Computed values

## 3R-GaSe, vanadium on the gallium site (site 2 of 2), 25% V-doped
PBEsol+SOC results
remark: doubtful: the moment doesn't fit the electron count, so bands are partly filled on this k-mesh
theoretical gap between the highest occupied and lowest unoccupied levels: 0.000 eV

## Al4RhLaSi2 (space group #123), In_Al defect, 1 out of 16
r2SCAN results
density of electronic states g(E) within roughly 0.4 eV on either side of the Fermi level: 0.288 states/eV per atom

## IrCaP (space group #109)
HSE06 results
density of electronic states g(E) within roughly 0.2 eV on either side of the Fermi level: 0.357 states/eV per atom

## GaBNP (space group #12), 2D sheet, 5-layer slab
HSE06+D3 results
E_vac − E_VBM: 5.86 eV

## ZnIr9V2 (space group #123)
HSE12s results
density of electronic states g(E) within roughly 0.4 eV on either side of the Fermi level: 0.530 states/eV per atom

## (100) WHfSi surface (space group #62), 3.4 Å thick film
r2SCAN results
E_vac − EF: 3.41 eV

## NiF3 (space group #148)
HISS results
maximum atom-resolved spin moment: 1.613 μB

## AlTa3B8 (space group #191), Cl_B defect (site 1 of 2), 12.5% Cl-doped
PBEsol results
remark: doubtful: the average over energy may be far from the value at the Fermi level itself, and can even change the other way
density of electronic states g(E) within roughly 0.4 eV on either side of the Fermi level: 0.273 states/eV per atom

## Ga2CoHf6 (space group #189), Mo_Hf defect (13-fold site), 8.33% Mo-doped
optPBE-vdW results
density of electronic states g(E) within roughly 0.4 eV on either side of the Fermi level: 0.906 states/eV per atom

## Nb2ZrC3 (space group #71)
HSE12s+SOC results
density of electronic states g(E) within roughly 0.2 eV on either side of the Fermi level: 0.262 states/eV per atom

## (11-20) PdBaO3 surface (space group #186), 5.7 Å thick film
PBEsol results
E_vac − E_VBM: 4.63 eV

## RuMo4Nb5 (space group #123)
SevenNet-l3i5 (machine-learned potential) results
E_f: -0.16 eV per atom

## Co2Pu (space group #227)
PBEsol results
remark: doubtful
density of electronic states g(E) within roughly 0.4 eV on either side of the Fermi level: 2.260 states/eV per atom
spin polarization near EF: 72.56 %
maximum atom-resolved spin moment: 4.482 μB

## MoSi2-type PdTi2 (space group #139), Nb_Ti defect, 1 out of 18
PBEsol results
density of electronic states g(E) within roughly 0.4 eV on either side of the Fermi level: 0.799 states/eV per atom

## PdNiSr4Ra2O10 (space group #12)
PBEsol results
theoretical density: 7.002 g/cm^3
mean nearest-neighbor separation: 2.179 Å
lattice constant a: 7.106 Å
b lattice parameter: 11.54 Å
lattice parameter c: 7.108 Å
conventional unit cell angle β: 113.4 degrees

## (001) PdTeI surface (space group #131), 8.4 Å thick film
rMS-RPBEl results
E_vac − EF: 4.46 eV